{"compound": "ordered BeGe0.5Si0.5As0.5P1.5", "space_group": "P1", "method": "DFT (r2SCAN)", "crystallographic density Dx [g/cm^3]": 3.378, "average distance from each atom to its closest neighbor [angstrom]": 2.211, "lattice constant a [angstrom]": 5.201, "cell parameter along the b axis [angstrom]": 5.208, "length of lattice vector c [angstrom]": 6.366, "average distance from P to its 4 nearest neighbors [angstrom]": 2.237}
{"compound": "Mo12Sn3Pb", "space_group": "Fm-3", "method": "DFT (r2SCAN)", "crystallographic density Dx [g/cm^3]": 10.65, "average distance from each atom to its closest neighbor [angstrom]": 2.617, "lattice constant a [angstrom]": 10.23, "average distance from Sn to its 12 nearest neighbors [angstrom]": 2.851, "average distance from Pb to its 12 nearest neighbors [angstrom]": 2.882}
{"compound": "AuCuMn2Zr12", "space_group": "Cmmm", "method": "DFT (r2SCAN)", "crystallographic density Dx [g/cm^3]": 7.512, "average distance from each atom to its closest neighbor [angstrom]": 2.866, "lattice constant a [angstrom]": 6.607, "cell parameter along the b axis [angstrom]": 14.96, "length of lattice vector c [angstrom]": 6.551, "average distance from Au to its 14 nearest neighbors [angstrom]": 3.131}
{"compound": "Ni3Ru3CuMo", "space_group": "Pmm2", "method": "DFT (r2SCAN)", "crystallographic density Dx [g/cm^3]": 10.55, "average distance from each atom to its closest neighbor [angstrom]": 2.543, "lattice constant a [angstrom]": 2.665, "cell parameter along the b axis [angstrom]": 8.231, "length of lattice vector c [angstrom]": 4.582, "average distance from Ru to its 12 nearest neighbors [angstrom]": 2.620}
{"compound": "GaAlPt5Y", "space_group": "Fmm2", "method": "DFT (r2SCAN)", "crystallographic density Dx [g/cm^3]": 15.16, "average distance from each atom to its closest neighbor [angstrom]": 2.663, "average distance from Al to its 12 nearest neighbors [angstrom]": 2.708, "average distance from Ga to its 12 nearest neighbors [angstrom]": 2.708}
{"compound": "Co5Ru4", "space_group": "I4/mmm", "method": "DFT (r2SCAN)", "crystallographic density Dx [g/cm^3]": 10.53, "lattice constant a [angstrom]": 7.802, "length of lattice vector c [angstrom]": 3.622, "average distance from Ru to its 12 nearest neighbors [angstrom]": 2.598}
{"compound": "Pb7MgSeS7", "space_group": "Cm", "method": "DFT (r2SCAN)", "crystallographic density Dx [g/cm^3]": 7.096, "average distance from each atom to its closest neighbor [angstrom]": 2.826, "lattice constant a [angstrom]": 27.39, "cell parameter along the b axis [angstrom]": 4.170, "length of lattice vector c [angstrom]": 7.313, "conventional unit-cell parameter β [deg]": 94.75}
{"compound": "Be2Si2PSbAs2", "space_group": "P1", "method": "DFT (r2SCAN)", "crystallographic density Dx [g/cm^3]": 3.978, "average distance from each atom to its closest neighbor [angstrom]": 2.257, "lattice constant a [angstrom]": 6.590, "cell parameter along the b axis [angstrom]": 6.609, "length of lattice vector c [angstrom]": 7.640, "average distance from Si to its 4 nearest neighbors [angstrom]": 2.406}
{"compound": "Sc4PS2", "space_group": "Cmcm", "method": "DFT (r2SCAN)", "crystallographic density Dx [g/cm^3]": 3.473, "average distance from each atom to its closest neighbor [angstrom]": 2.516, "lattice constant a [angstrom]": 3.643, "cell parameter along the b axis [angstrom]": 11.92, "length of lattice vector c [angstrom]": 12.11, "average distance from P to its 6 nearest neighbors [angstrom]": 2.711}
{"compound": "Ni4CuAg4", "space_group": "C2/m", "method": "DFT (r2SCAN)", "crystallographic density Dx [g/cm^3]": 9.831, "average distance from each atom to its closest neighbor [angstrom]": 2.512, "lattice constant a [angstrom]": 9.576, "cell parameter along the b axis [angstrom]": 2.797, "length of lattice vector c [angstrom]": 9.836, "conventional unit-cell parameter β [deg]": 110.6}
{"compound": "K2Ni4Te3Se", "space_group": "Amm2", "method": "DFT (r2SCAN)", "crystallographic density Dx [g/cm^3]": 5.590, "average distance from each atom to its closest neighbor [angstrom]": 2.622, "lattice constant a [angstrom]": 5.794, "cell parameter along the b axis [angstrom]": 5.938, "length of lattice vector c [angstrom]": 13.38, "average distance from Te to its 4 nearest neighbors [angstrom]": 2.515}
{"compound": "Sn3Ge4C", "space_group": "R3m", "method": "DFT (r2SCAN)", "crystallographic density Dx [g/cm^3]": 5.753, "average distance from each atom to its closest neighbor [angstrom]": 2.326, "lattice constant a [angstrom]": 8.156, "length of lattice vector c [angstrom]": 9.901, "average distance from Ge to its 4 nearest neighbors [angstrom]": 2.531, "average distance from C to its 4 nearest neighbors [angstrom]": 2.260}